First-principles data

Formula, Functional, Remark, Result
InSe on WSe2, r2SCAN+rVV10 with HSE06 band edges, -, conduction band discontinuity ΔE_c (positive if higher in InSe) -0.522 eV
1L-HfSeS/1L-PtS2, r2SCAN+rVV10 with HSE06 band edges, -, conduction band discontinuity ΔE_c (positive if higher in HfSeS) -0.454 eV
1L-WSTe/1L-PtTeS, r2SCAN+rVV10 with HSE06 band edges, "unreliable, as it has next to no gap", conduction band discontinuity ΔE_c (positive if higher in WSTe) 1.30 eV
WSeS on PtTe2, r2SCAN+rVV10 with HSE06 band edges, -, conduction band discontinuity ΔE_c (positive if higher in WSeS) -0.00936 eV
CF on WSi2N4, r2SCAN+rVV10 with HSE06 band edges, -, conduction band discontinuity ΔE_c (positive if higher in CF) -1.20 eV
1L-PbI2/1L-MoxW1−xSe2 (x = 0.25), r2SCAN+rVV10 with HSE06 band edges, -, conduction band discontinuity ΔE_c (positive if higher in PbI2) -0.651 eV
1L-MgCl2/1L-HfS3, r2SCAN+rVV10 with HSE06 band edges, -, conduction band discontinuity ΔE_c (positive if higher in MgCl2) 2.87 eV
1L-HfSe2/1L-MoTe2, r2SCAN+rVV10 with HSE06 band edges, -, conduction band discontinuity ΔE_c (positive if higher in HfSe2) -0.952 eV
1L-InOCl/1L-ZrSeS, r2SCAN+rVV10 with HSE06 band edges, -, conduction band discontinuity ΔE_c (positive if higher in InOCl) 0.441 eV
1L-MoxW1−xTe2 (x = 0.25)/1L-PtSe2, r2SCAN+rVV10 with HSE06 band edges, -, conduction band discontinuity ΔE_c (positive if higher in Mo0.25W0.75Te2) 0.355 eV
1L-MoxW1−xTe2 (x = 0.75)/1L-MgAl2Se4, r2SCAN+rVV10 with HSE06 band edges, -, conduction band discontinuity ΔE_c (positive if higher in Mo0.75W0.25Te2) -0.353 eV
1L-CaI2/1L-MoSSe, r2SCAN+rVV10 with HSE06 band edges, -, conduction band discontinuity ΔE_c (positive if higher in CaI2) 1.20 eV
1L-BiClTe/1L-SnSb2Te4, r2SCAN+rVV10 with HSE06 band edges, -, conduction band discontinuity ΔE_c (positive if higher in BiClTe) -0.00511 eV
WSeTe on Mo0.25W0.75S2, r2SCAN+rVV10 with HSE06 band edges, -, conduction band discontinuity ΔE_c (positive if higher in WSeTe) 0.700 eV
1L-InOBr/1L-SbI3, r2SCAN+rVV10 with HSE06 band edges, -, conduction band discontinuity ΔE_c (positive if higher in InOBr) -0.280 eV
1L-MgI2/1L-MoSTe, r2SCAN+rVV10 with HSE06 band edges, -, conduction band discontinuity ΔE_c (positive if higher in MgI2) 0.728 eV
1L-WSeTe/1L-WSe2, r2SCAN+rVV10 with HSE06 band edges, -, conduction band discontinuity ΔE_c (positive if higher in WSeTe) 0.312 eV
1L-CdCl2/1L-WSi2N4, r2SCAN+rVV10 with HSE06 band edges, -, conduction band discontinuity ΔE_c (positive if higher in CdCl2) -0.633 eV
1L-PbO/1L-WS2, r2SCAN+rVV10 with HSE06 band edges, -, conduction band discontinuity ΔE_c (positive if higher in PbO) 1.86 eV
1L-PtTeSe/1L-ZrSeS, r2SCAN+rVV10 with HSE06 band edges, -, conduction band discontinuity ΔE_c (positive if higher in PtTeSe) 0.311 eV
1L-ZnPS3/1L-InSe, r2SCAN+rVV10 with HSE06 band edges, -, conduction band discontinuity ΔE_c (positive if higher in ZnPS3) 0.737 eV
SiH on Sb2Te3, r2SCAN+rVV10 with HSE06 band edges, -, conduction band discontinuity ΔE_c (positive if higher in SiH) 1.80 eV
1L-MgCl2/1L-SnSe, r2SCAN+rVV10 with HSE06 band edges, -, conduction band discontinuity ΔE_c (positive if higher in MgCl2) 1.38 eV